First-principles data

[HSE06@PBE] InGaAl₂P₄ (Cm, No. 8), (010) slab, 7.9 Å slab: E_vac − E_CBM = 3.92 eV
[DFT (PBE)] Si₂CGe (P3m1, No. 156), neutral Li interstitial, 32-atom simulation cell, with respect to the elemental phases: E_form = 1.07 eV